Calculated properties

Ag₂PtF₆ [R3̄, no. 148]; r2SCAN+D4; shear modulus: 7 GPa; Young's modulus: 20 GPa